Calculated properties

amorphous-phase InGaZnO4, O atom (bonded to 1 In, 1 Ga and 2 Zn; to 1 In, 1 Ga and 1 Zn without the defect; 3.75 Å from the defect) at interstitial H (charge +1; as a hydroxyl; nearest metals Zn at 2.2 Å, Zn at 2.4 Å, In at 2.5 Å, Ga at 2.7 Å and Ga at 2.8 Å); HSE06 on r2SCAN geometries (remark: such values missed their lab check; a learned potential made the glass); ¹⁷O quadrupole coupling constant (C_Q) -3.06 MHz